DFT results

Crystal; Space group; Case; Functional; Density of states within about 0.2 eV of the Fermi level [states/eV per atom]
ordered Ta0.4Nb0.6N; R-3m, no. 166; at 20 GPa; MS2; 0.402